crystal	space group	theory	remark	highest optical phonon frequency at Γ [cm^-1]
InSbNAs	R3m, no. 160	PBEsol	without LO-TO splitting	518
SrLi	Pm-3m	PBE+D3(BJ)	without LO-TO splitting	241